When the gas-phase insertion pathway from HfI₄ + GeH₂ to Hf(GeH₂I)I₃ is calculated with PW6B95-D3(BJ)//ωB97X-D3(BJ) (remark: the same calculation in ωB97M-V missed its lab check on transition metals' reaction enthalpies; the bond is only partly broken in the product), the ΔH_rxn at 298 K is -122.4 kJ/mol.

We ran ωB97M-V//ωB97X-D3(BJ) on the gas-phase ligand exchange Al(CH3CH(CH3)O)(CH3)2 + GeH4 → AlH(CH3CH(CH3)O)(CH3) + GeH3CH3 (remark: not checked against measurements) and found that its ΔH_rxn at 298 K is 17.8 kJ/mol, its reaction Gibbs energy Δ_rG at 100 °C and 1 bar is 18.1 kJ/mol, its reaction Gibbs energy Δ_rG at 200 °C and 1 bar is 17.7 kJ/mol, its reaction Gibbs energy Δ_rG at 300 °C and 1 bar is 17.3 kJ/mol and its reaction Gibbs energy Δ_rG at 400 °C and 1 bar is 16.8 kJ/mol.

We ran PBE0-D3(BJ)//ωB97X-D3(BJ) on the gas-phase protolysis TaH2Cp2Cl + HCl → TaHCp2Cl2 + H2 (remark: the same calculation in ωB97M-V missed its lab check on transition metals' reaction enthalpies) and found that its ΔH_rxn at 298 K is -73.8 kJ/mol.